First-principles data

r²SCAN+rVV10 gives a-As₃₅Sb₁₂Te₅₃ (remark: a learned potential made the glass) a volumetric mass density of 5.492 g cm⁻³, a Young's modulus (Y) of 20.751 GPa, an average CN of 2.600, an average bond distance of 2.714 Å and a formation energy E_f of 0.084 eV/atom.
r²SCAN+rVV10 predicts that a-Ta₀.₅₈Bi₀.₂₅Zn₀.₀₉Al₀.₀₈O₂.₀₃₅ (remark: a learned potential made the glass) has a density d of 7.74 g cm⁻³.
a learned potential gives a-Se₀.₆Ge₀.₄ a volumetric mass density of 4.378 g cm⁻³, a number density (ρN) of 34.490 atoms/nm³ and a mean coordination number (MCN) of 2.802.
r²SCAN+rVV10 predicts that a-AlHfOxNy (Al:Hf = 64:36, O:N = 69:31) (remark: a learned potential made the glass) has a volumetric mass density of 6.020 g cm⁻³, a Young's modulus (Y) of 167.897 GPa, a cation coordination number (mean) of 4.900, an average bond distance of 1.958 Å and a formation energy E_f of -2.747 eV/atom.
r²SCAN+rVV10 predicts that amorphous Si77K23 oxide (remark: a learned potential made the glass) has a volumetric mass density of 2.244 g cm⁻³, a Young's modulus (Y) of 45.147 GPa, a cation coordination number (mean) of 4.531, an average bond distance of 2.018 Å and a formation energy E_f of -2.874 eV/atom.
r²SCAN+rVV10 predicts that a-As₃₈Sb₂₃Te₃₉ (remark: a learned potential made the glass) has a density d of 5.58 g cm⁻³.
r²SCAN+rVV10 predicts that amorphous Ge15As11Se55S19 (remark: a learned potential made the glass) has a density d of 3.84 g cm⁻³.
r²SCAN+rVV10 predicts that a-As₂₁Ga₂₉Ge₁₁Se₃₉ (remark: a learned potential made the glass) has a volumetric mass density of 4.866 g cm⁻³, a Young's modulus (Y) of 43.129 GPa, an average CN of 3.293, an average bond distance of 2.464 Å and a formation energy E_f of -0.341 eV/atom.